Compound; Symmetry; Theory; Remark; Average electron effective mass [m₀]
LiYRhAs; F-43m; r2SCAN meta-GGA; -; 0.65
BeCdHgZnS4; Pm; DFT (PBEsol); -; 0.16
Li2BeSiTe4; I-4; HSE06 hybrid DFT; -; 0.59
SrBe2PAs; I4mm; TM; -; 0.61
double perovskite La2FeCoO6; R-3; HSE06 hybrid DFT; doubtful; 0.96
Tl2ZrBr6; R-3; rVV10; -; 1.58
Zn5SeTe4; I-4m2; DFT (PBEsol); -; 0.08
Ag3VTe4; P-43m; r2SCAN meta-GGA; doubtful; 3.16
In3TeS2; C2/m; rVV10; doubtful: the gap is so narrow that the bands may be inverted; 0.06
Al2CO; R-3m; mBJ; -; 0.34
Na3AsSe4; I-43m; r2SCAN meta-GGA; -; 0.49
Sn2HgO2Cl2; C2/m; DFT-LDA; -; 0.54